{"formula": "BaCoN", "sg": "Pnma", "case": "neutral N vacancy", "xc": "r²SCAN", "M_tot(with vacancy) − M_tot(pristine) [Bohr magnetons]": 0.13}
{"formula": "ordered Hf₀.₅Ti₀.₅O₂", "sg": "P2₁2₁2", "case": "neutral O-site vacancy", "xc": "r²SCAN", "remark": "unsure", "M_tot(with vacancy) − M_tot(pristine) [Bohr magnetons]": 0.00}
{"formula": "Al₅Bi₃O₁₂", "sg": "Ia3̄d", "case": "neutral O-site vacancy", "xc": "PBE0", "M_tot(with vacancy) − M_tot(pristine) [Bohr magnetons]": 0.00}
{"formula": "altaite (PbTe)", "case": "neutral Te-site vacancy", "xc": "r2SCAN+rVV10", "M_tot(with vacancy) − M_tot(pristine) [Bohr magnetons]": 0.00}
{"formula": "CaPbTi2O6", "sg": "Amm2", "case": "neutral O vacancy", "xc": "r²SCAN", "M_tot(with vacancy) − M_tot(pristine) [Bohr magnetons]": 0.00}
{"formula": "Ca₄GeN₄", "sg": "P2₁/c", "case": "neutral N-site vacancy", "xc": "r²SCAN", "M_tot(with vacancy) − M_tot(pristine) [Bohr magnetons]": 1}
{"formula": "C11b PdZr₂", "case": "neutral Zr-site vacancy", "xc": "r²SCAN", "M_tot(with vacancy) − M_tot(pristine) [Bohr magnetons]": 2.63}
{"formula": "ordered Mg₀.₂₅Cd₀.₅Zn₀.₂₅S", "sg": "I4̄2m", "case": "neutral Cd-site vacancy", "xc": "r2SCAN+rVV10", "M_tot(with vacancy) − M_tot(pristine) [Bohr magnetons]": 0.00}
{"formula": "W₃Gd₂O₁₂", "sg": "Pbcn", "case": "neutral O-site vacancy", "xc": "r²SCAN", "M_tot(with vacancy) − M_tot(pristine) [Bohr magnetons]": 0.00}
{"formula": "L11 CuNi", "sg": "R3̄m", "case": "neutral Ni-site vacancy", "xc": "r²SCAN", "M_tot(with vacancy) − M_tot(pristine) [Bohr magnetons]": 0.10}
{"formula": "Al₃Ag₂Ba", "sg": "P6/mmm", "case": "neutral Ba-site vacancy", "xc": "r²SCAN", "M_tot(with vacancy) − M_tot(pristine) [Bohr magnetons]": 0.00}
{"formula": "KScO2", "sg": "R-3m", "case": "neutral O vacancy", "xc": "r²SCAN", "M_tot(with vacancy) − M_tot(pristine) [Bohr magnetons]": 0.00}